{"compound": "gas-phase dissociative ionization e⁻ + GaMe2(OMe) → GaMe2⁺ + OCH3 + 2 e⁻", "method": "ωB97M-V//ωB97X-D3(BJ)", "remark": "not checked against measurements", "thermodynamic threshold energy at 0 K [eV]": 9.91}
{"compound": "low-density amorphous InGaZnO₄ (mass density 5.53 g/cm³) containing an H_i defect", "system": "168-atom sample no. 1, Fermi level at the conduction band minimum, against ½H2", "method": "HSE06 (relaxed in HSE06)", "remark": "a learned potential made the glass; not checked against measurements; includes a lasting rearrangement of the glass", "most-stable-site formation energy (charge -1, OH plus two adjacent trapped electrons) [eV]": -0.18}
{"compound": "clean Ru(0001) surface", "system": "HfI4 adsorbed on a full inhibitor layer of bis(dimethylamino)dimethylsilane (bound by SiMe2(NMe2)2 → SiC6H17N2* + ½ H2; 1.9 per nm²), 1.57 nm² cell, gas at 10 Pa", "method": "transition-state theory on optB88-vdW//r2SCAN+rVV10", "remark": "not checked against measurements; it binds more strongly between the inhibitors; with estimated vibrations", "base-10 logarithm of the equilibrium fractional coverage of the intact adsorbate at 250 °C, without reactions": -8.9}
{"compound": "a Ga dangling bond (backed by three N) near the interface of Si3N4 on the polar faces of Al0.25Ga0.75N", "system": "0.6 Å into the Al0.25Ga0.75N from interface 1, the metal face, (0001), of Al0.25Ga0.75N against Si3N4, total charge 0, reaction: Ga• + H2 → Ga-H + H", "method": "DFT-HSE06", "remark": "one path at one site in one model; the released atom ends up bonded, not free; an end point may not be fully relaxed; more than one step, with one saddle converged; the path dips below its start; not checked against measurements", "forward activation energy [eV]": 0.37}